Computed values

[r²SCAN+U] NaAl7Cr7Sb8TeO48 (Cmm2) (remark: the magnetic order is undecided): largest atomic moment = 1.79 μB, magnetisation = 0.22 T, lead of parallel spins over the best other order = 0.0 meV per magnetic atom
[r²SCAN] K3B6O10Br (10-11) (R3m) (remark: may be polar): surface energy = 0.59 J/m2